Formula, Symmetry, Method, Result
hexagonal Ca₂IZn₂, No. 194, r²SCAN+rVV10, unscreened plasma energy of free electrons 3.64 eV; least unscreened plasma energy over polarisations 0.73 eV; lowest plasmon 12.94 eV; sunlight absorbed by an opaque piece 48 %; daylight through a 10 nm film 50 %; width of hyperbolic range 0.69 eV
monoclinic CScZr, No. 14, r²SCAN, unscreened plasma energy of free electrons 2.77 eV; least unscreened plasma energy over polarisations 1.73 eV; lowest plasmon 15.40 eV; sunlight absorbed by an opaque piece 53 %; daylight through a 10 nm film 46 %; width of hyperbolic range 0.00 eV
tetragonal Ru₄Sc₃Ta, No. 139, r²SCAN, unscreened plasma energy of free electrons 5.80 eV; least unscreened plasma energy over polarisations 5.59 eV; lowest plasmon 12.10 eV; sunlight absorbed by an opaque piece 45 %; daylight through a 10 nm film 23 %; width of hyperbolic range 0.00 eV
La3Au2In9, Immm, r²SCAN, unscreened plasma energy of free electrons 3.51 eV; least unscreened plasma energy over polarisations 2.90 eV; lowest plasmon 11.57 eV; plasmonic quality −ε1/ε2 at 633 nm 0.17; sunlight absorbed by an opaque piece 38 %; daylight through a 10 nm film 19 %
TbNiGe3, Cmmm, r²SCAN, unscreened plasma energy of free electrons 4.15 eV; least unscreened plasma energy over polarisations 2.52 eV; lowest plasmon 16.58 eV; sunlight absorbed by an opaque piece 45 %; daylight through a 10 nm film 22 %; width of hyperbolic range 0.00 eV
hexagonal Sb₃Y₃Zr₂, No. 193, r²SCAN+rVV10, unscreened plasma energy of free electrons 3.04 eV; least unscreened plasma energy over polarisations 2.68 eV; lowest plasmon 15.92 eV; sunlight absorbed by an opaque piece 51 %; daylight through a 10 nm film 35 %; width of hyperbolic range 0.00 eV
tetragonal Co₃Ga₄Mn, No. 123, r²SCAN, unscreened plasma energy of free electrons 4.11 eV; least unscreened plasma energy over polarisations 3.03 eV; lowest plasmon 18.77 eV; sunlight absorbed by an opaque piece 48 %; daylight through a 10 nm film 28 %; width of hyperbolic range 0.00 eV
tetragonal Au₂YZn₉, No. 141, r²SCAN, unscreened plasma energy of free electrons 4.22 eV; least unscreened plasma energy over polarisations 3.68 eV; lowest plasmon 12.37 eV; plasmonic quality −ε1/ε2 at 633 nm 0.26; sunlight absorbed by an opaque piece 34 %; daylight through a 10 nm film 16 %
tetragonal In₃MnPd₄, No. 123, r²SCAN, unscreened plasma energy of free electrons 7.06 eV; least unscreened plasma energy over polarisations 6.93 eV; lowest plasmon 11.82 eV; plasmonic quality −ε1/ε2 at 633 nm 0.43; sunlight absorbed by an opaque piece 32 %; daylight through a 10 nm film 44 %
Y6Rh2AsTe3, C2/m, r²SCAN+rVV10, unscreened plasma energy of free electrons 2.37 eV; least unscreened plasma energy over polarisations 2.24 eV; lowest plasmon 1.31 eV; width of clear window above plasmon 0.00 eV; sunlight absorbed by an opaque piece 60 %; daylight through a 10 nm film 35 %
monoclinic S₂Zr₅, No. 15, r²SCAN, unscreened plasma energy of free electrons 2.23 eV; least unscreened plasma energy over polarisations 1.63 eV; lowest plasmon 19.25 eV; sunlight absorbed by an opaque piece 42 %; daylight through a 10 nm film 20 %; width of hyperbolic range 0.00 eV
TmNiAl2, Cmcm, r²SCAN, unscreened plasma energy of free electrons 4.06 eV; least unscreened plasma energy over polarisations 3.22 eV; lowest plasmon 15.39 eV; plasmonic quality −ε1/ε2 at 633 nm 0.11; sunlight absorbed by an opaque piece 43 %; daylight through a 10 nm film 24 %
hexagonal CaGaRh₂, No. 194, r²SCAN, unscreened plasma energy of free electrons 3.31 eV; least unscreened plasma energy over polarisations 2.74 eV; lowest plasmon 10.12 eV; plasmonic quality −ε1/ε2 at 633 nm 0.54; sunlight absorbed by an opaque piece 35 %; daylight through a 10 nm film 26 %
hexagonal Al₁₁Ga, No. 191, r²SCAN, unscreened plasma energy of free electrons 9.94 eV; least unscreened plasma energy over polarisations 9.81 eV; lowest plasmon 15.41 eV; plasmonic quality −ε1/ε2 at 633 nm 4.0; sunlight absorbed by an opaque piece 6 %; daylight through a 10 nm film 8 %
La3Cu9Zn2, Immm, r²SCAN, unscreened plasma energy of free electrons 3.78 eV; least unscreened plasma energy over polarisations 3.27 eV; lowest plasmon 12.46 eV; plasmonic quality −ε1/ε2 at 633 nm 0.54; sunlight absorbed by an opaque piece 34 %; daylight through a 10 nm film 29 %
tetragonal BaNiPdSb₂, No. 119, r²SCAN, unscreened plasma energy of free electrons 4.38 eV; least unscreened plasma energy over polarisations 4.20 eV; lowest plasmon 12.31 eV; plasmonic quality −ε1/ε2 at 633 nm 0.14; sunlight absorbed by an opaque piece 49 %; daylight through a 10 nm film 42 %